{"compound": "clean Ru(0001)", "system": "reaction RuCp2 → C10H9Ru* + H* (by C-H scission; RuCp2 = bis(cyclopentadienyl)ruthenium) at a full inhibitor layer of pyridine (bound by pyridine → pyridine*; 2.5 per nm²), surface cell area 1.57 nm², p = 10 Pa", "method": "transition-state theory on rev-vdW-DF2//r2SCAN+rVV10", "remark": "not checked against measurements; the inhibitors move aside, over an unknown barrier; with estimated vibrations", "Arrhenius Ea of the reaction from the adsorbed state at 250 °C [eV]": 1.15, "log10 of the surface reaction rate constant relative to the adsorbed state, k in s⁻¹, T = 250 °C": 1.0, "decadic logarithm of the reverse reaction rate constant, k in s⁻¹, at 250 °C": 5.3, "decadic logarithm of the reaction probability per incident molecule at 250 °C": -10.0}
{"compound": "aqueous cleavage of the Si-O bond of Si(CH3)2(OSi(CH3)3)-OSi(CH3)3 by OH⁻", "system": "1 M etchant, 3 more waters treated explicitly, associative channel", "method": "r2SCAN-D4/SMD//B3LYP-D4", "remark": "this method missed its lab check", "overall free-energy barrier ΔG‡ (25 °C, largest climb from the reactants or any earlier minimum) [kJ/mol]": 90.4, "log10(k_Eyring/s⁻¹) per bond at 25 °C with 1 mol/L etchant": -3.0}